Formula & System & Functional & Remark & C 1s BE (vs. E_vac of the adsorbate-free surface, one-point calibration to experiment) [eV] \\
\hline
(101) face of alpha-cristobalite SiO2 carrying 4.9 hydroxyls per square nanometre as single silanols & C atom (in C10H10O3Y; bonded to H, O and 2 C; one of 2 alike) of the adsorbed product of the step O-Y(C5H5)2* + O3 → O-Y(C5H5)(C5H5O3)* (earlier: YCp3 binds at O-H and loses Cp as CpH), adsorbed at an areal density of 0.61/nm² & r2SCAN ΔSCF on r2SCAN+rVV10 geometries & its lab check passed, but had no case like this; the product may have lower forms & 291.70 \\
β-Si3N4(0001) with 6.0 F and 6.0 NH per nm² & C atom (bonded to 3 H and Al; one of 2 alike) of intact adsorbed AlMe2Cl, adsorbed at an areal density of 0.67/nm² & PBEsol ΔSCF on r2SCAN+rVV10 geometries & its lab check passed, but had no case like this & 288.56 \\